First-principles data

formula; symmetry; case; functional; remark; result
BeGaAlSe4; I-4; (001) plane strained biaxially by +0.8%; PET-OMAD-S (machine-learned potential); -; lowest ω_opt(Γ) (< 0 if imaginary) 89.10 cm⁻¹
BaSrYAsO6; F-43m; -; DFT-PBEsol; -; "lowest ω_opt(Γ) (< 0 if imaginary) -47.19 cm⁻¹; ε_∞ (isotropic average) 4.342; direction-averaged n(0) 2.084; extraordinary minus ordinary refractive index 0.000"
InGa2Al2P5; Cm; -; PET-OMat-S (machine-learned potential); -; lowest ω_opt(Γ) (< 0 if imaginary) 66.92 cm⁻¹
BaSrBeAs2; Cmc2_1; -; DFT-HSE06; -; lowest ω_opt(Γ) (< 0 if imaginary) 48.91 cm⁻¹
Sr2ZrTiO6; C2/m; -; DFT-PBEsol; -; "lowest ω_opt(Γ) (< 0 if imaginary) 60.57 cm⁻¹; ε_∞ (isotropic average) 5.383; direction-averaged n(0) 2.320"
ZrSnO4; Cmmm; at a pressure of 2 GPa; DFT (LDA); -; lowest ω_opt(Γ) (< 0 if imaginary) 87.63 cm⁻¹
γ-Ni2SiO4; -; (110) plane strained biaxially by +1.6%; DFT-PBEsol; -; lowest ω_opt(Γ) (< 0 if imaginary) 153.0 cm⁻¹
TiCu3; P4/mmm; -; BEEF-vdW; -; lowest ω_opt(Γ) (< 0 if imaginary) 127.8 cm⁻¹
MgLi2SnTe4; I-4; at 1 GPa; DFT-PBEsol; -; lowest ω_opt(Γ) (< 0 if imaginary) 31.45 cm⁻¹
ZrSn2S3Se3; P3m1; -; rVV10; -; lowest ω_opt(Γ) (< 0 if imaginary) 21.62 cm⁻¹
Ta2Ga; P6_3/mmc; -; DFT-PBEsol; -; lowest ω_opt(Γ) (< 0 if imaginary) -35.82 cm⁻¹
gamma′-TaCo3; -; -; PET-MAD-S 1.6 (machine-learned potential); -; lowest ω_opt(Γ) (< 0 if imaginary) 176.8 cm⁻¹
BaAlSiF; P4/nmm; -; DFT-HSE06; -; lowest ω_opt(Γ) (< 0 if imaginary) 77.15 cm⁻¹
ZnHgSe2; Cm; +2% axial strain in the [001] direction; DFT (LDA); -; lowest ω_opt(Γ) (< 0 if imaginary) 20.22 cm⁻¹
Cs2RbKF4; P2/m; -; DFT-HSE06; -; lowest ω_opt(Γ) (< 0 if imaginary) 45.16 cm⁻¹
Na2CrSnI6; R3; -; MACE-MPA-0 (machine-learned potential); -; lowest ω_opt(Γ) (< 0 if imaginary) 37.24 cm⁻¹
MoCo2; Immm; -; PET-OMat-S (machine-learned potential); -; lowest ω_opt(Γ) (< 0 if imaginary) 135.8 cm⁻¹
NbWRu6Si4; I4/mmm; -; PET-OMat-S (machine-learned potential); -; lowest ω_opt(Γ) (< 0 if imaginary) 56.51 cm⁻¹
ZrSiSb2; Amm2; -; PET-OMat-S (machine-learned potential); -; lowest ω_opt(Γ) (< 0 if imaginary) -88.71 cm⁻¹
Ba2H2O2ClBr; P3m1; -; DFT-r2SCAN; -; lowest ω_opt(Γ) (< 0 if imaginary) 26.73 cm⁻¹
TlTeH; P-1; (100) plane strained biaxially by +0.8%; r2SCAN+rVV10; doubtful: the result may have an error that comes from the set-up or the analysis; lowest ω_opt(Γ) (< 0 if imaginary) -93.68 cm⁻¹
Ca2CuO3; Immm; +0.5% uniaxial strain along [001]; DFT-HSE06; -; lowest ω_opt(Γ) (< 0 if imaginary) 161.3 cm⁻¹
RbSnInBr4Cl2; C2; -2.4% biaxial strain in the (001) plane, other dimensions held; DFT-r2SCAN; -; "lowest ω_opt(Γ) (< 0 if imaginary) -29.62 cm⁻¹; ε_∞ (isotropic average) 3.262; direction-averaged n(0) 1.806"
CoIr3Sb4Te4; R3; -2.4% biaxial strain in the (0001) plane; DFT-PBEsol; -; lowest ω_opt(Γ) (< 0 if imaginary) 88.58 cm⁻¹